1. CsCl-type LaIn: r²SCAN bulk modulus 51 GPa
2. Y2SiAlC in P4/mmm: PET-OMat-S (machine-learned potential) bulk modulus 93 GPa
3. ScNbO4 in C2/m: PET-OMAD-S (machine-learned potential) bulk modulus 156 GPa
4. MgHf3N4 in Pm-3m: PET-OMAD-S (machine-learned potential) bulk modulus 220 GPa
5. Ti2Nb2Ru in R-3m: PET-OMat-S (machine-learned potential) bulk modulus 157 GPa
6. Rb2CdBr4 in I4/mmm: HSE06 bulk modulus 16 GPa
7. Sc4GeSe2S in P2/m: MACE-MPA-0 (machine-learned potential) bulk modulus 71 GPa
8. Li4HgN2 in R-3m: PET-OMAD-S (machine-learned potential) bulk modulus 67 GPa